Simulation summary

Task: estimate the SCAN result for Ta2SiB (space group P63/mmc).
Answer: density of states within about 0.2 eV of the Fermi level 0.409 states/eV per atom

Q: What does r2SCAN+rVV10 give for VIr5 (space group P4/mmm)?
A: The density of states within about 0.2 eV of the Fermi level is 0.835 states/eV per atom.

Task: estimate the PBEsol result for Mg3Zr4Al (space group P4/mmm).
Answer: density of states within about 0.2 eV of the Fermi level 0.786 states/eV per atom, elastic constant C11 80.58 GPa, elastic constant C12 84.11 GPa, elastic constant C13 80.04 GPa, elastic constant C33 89.33 GPa and elastic constant C44 64.80 GPa

Q: What does optB88-vdW+SOC give for Cr2FeAl (space group Pmmm) (-1.2% biaxial strain in the (001) plane) (remark: doubtful: the run may have ended in a false, metastable or unconverged electronic or spin state)?
A: The density of states within about 0.2 eV of the Fermi level is 1.028 states/eV per atom, the largest spin moment on one atom is 0.527 μB and the largest orbital moment on one atom, in size is 0.014 μB.

Q: What does PBEsol give for B19 WIr (space group Pmma) (biaxially strained by +0.8% in the (001) plane)?
A: The density of states within about 0.2 eV of the Fermi level is 0.604 states/eV per atom, the mean Fermi velocity is 5.894 10⁵ m/s, the energy relative to the unstrained cell is 4.189 meV/atom and the mean in-plane stress, positive in tension is 5.888 GPa.

Task: estimate the r2SCAN+rVV10 result for Ti3AlB4 (space group Pmmm).
Answer: density of states within about 0.2 eV of the Fermi level 0.380 states/eV per atom

Q: What does HSEsol give for CaPtGe (space group Imm2) (at p = 3 GPa)?
A: The density of states within about 0.2 eV of the Fermi level is 0.293 states/eV per atom.

Task: estimate the HSE06 result for TaGa (space group Cmcm).
Answer: density of states within about 0.2 eV of the Fermi level 0.173 states/eV per atom and mean Fermi velocity 5.491 10⁵ m/s

Q: What does PBEsol give for PbO2 (space group C2/m)?
A: The density of states within about 0.2 eV of the Fermi level is 0.136 states/eV per atom.

Task: estimate the HSE06 result for TiAuAg2 (space group I4/mmm) (lattice fixed to that of ScAuAg2).
Answer: density of states within about 0.2 eV of the Fermi level 0.425 states/eV per atom, spin polarisation near the Fermi level 13.60 % and largest spin moment on one atom 1.461 μB

Q: What does HSE06 give for V4InC2As (space group P-6m2)?
A: The density of states within about 0.2 eV of the Fermi level is 0.445 states/eV per atom.

Task: estimate the HSE06 result for Zr2NbN (space group P63/mmc).
Answer: density of states within about 0.2 eV of the Fermi level 0.710 states/eV per atom

Task: estimate the r2SCAN result for Hg4SSe2Te (space group Cmmm).
Answer: density of states within about 0.2 eV of the Fermi level 0.520 states/eV per atom, shear modulus (Hill average) 16.08 GPa, Young's modulus (Hill average) 44.55 GPa, Poisson's ratio (Hill average) 0.385, longitudinal speed of sound in a polycrystal 2.987 km/s and transverse speed of sound in a polycrystal 1.292 km/s

Q: What does r2SCAN+SOC give for Lu3HfPd4 (space group Cm) (-0.8% uniaxial deformation along [001])?
A: The density of states within about 0.2 eV of the Fermi level is 0.528 states/eV per atom.

Q: What does PBEsol+SOC give for WNi2 (space group Immm) (on the lattice of WPt2)?
A: The density of states within about 0.2 eV of the Fermi level is 0.829 states/eV per atom.

Q: What does r2SCAN give for WNiB (space group Cmcm)?
A: The density of states within about 0.2 eV of the Fermi level is 0.476 states/eV per atom, the Drude plasma energy (mean over directions) is 5.094 eV and the resistivity times mean free path, ρλ (mean over directions) is 9.778 10⁻¹⁶ Ω m².

Task: estimate the PBEsol+SOC result for SrRhSb (space group P63/mmc).
Answer: density of states within about 0.2 eV of the Fermi level 0.869 states/eV per atom

Task: estimate the LDA result for Ti2CuZn (space group I4/mmm).
Answer: density of states within about 0.2 eV of the Fermi level 1.190 states/eV per atom and mean Fermi velocity 3.436 10⁵ m/s

Q: What does PBEsol give for Co2Zn2Ge (space group P-3m1) (-1.6% uniaxial deformation along [11-20])?
A: The density of states within about 0.2 eV of the Fermi level is 0.618 states/eV per atom, the energy relative to the unstrained cell is 1.832 meV/atom and the uniaxial stress, positive in tension is -2.697 GPa.

Q: What does PBEsol give for In2Te (space group Cmcm) (biaxially strained by -2% in the (100) plane)?
A: The density of states within about 0.2 eV of the Fermi level is 0.367 states/eV per atom, the energy relative to the unstrained cell is 4.006 meV/atom and the mean in-plane stress, positive in tension is -1.057 GPa.

Q: What does LDA give for Ti2RhAl3 (space group P3m1)?
A: The density of states within about 0.2 eV of the Fermi level is 0.660 states/eV per atom.

Q: What does AM05 give for PtNiAl2 (space group P4/mmm)?
A: The density of states within about 0.2 eV of the Fermi level is 0.376 states/eV per atom and the mean Fermi velocity is 7.160 10⁵ m/s.

Task: estimate the SG4 result for Ru2PtIn (space group I4/mmm).
Answer: density of states within about 0.2 eV of the Fermi level 0.986 states/eV per atom and mean Fermi velocity 3.009 10⁵ m/s

Task: estimate the r2SCAN+rVV10 result for Y2Ru2Zn (space group Immm) (+1.2% shear strain between [010] and [100]).
Answer: density of states within about 0.2 eV of the Fermi level 0.804 states/eV per atom, energy relative to the unstrained cell 0.385 meV/atom and shear stress 0.532 GPa